First-principles data

r2SCAN on r2SCAN+rVV10 geometries run on GaN(10-10) fully covered with Ga-NH2 and N-H groups (one NH2 per top Ga, one H per top N), O atom (in ClMoO2; bonded to Mo; accepting an H bond from N) of the adsorbed product of the step N-H* + MoO2Cl2 → N-MoO2Cl* + HCl, surface concentration Γ = 1.01 nm⁻² (remark: the product may have lower forms) finished: Bader charge on O in the ground state = -0.94 e, atoms-in-molecules (AIM) charge on O with the core vacancy present and its charge counted = -0.62 e, Bader electrons gained by the adsorbate upon core-hole creation (overestimates the charge transfer) = 0.39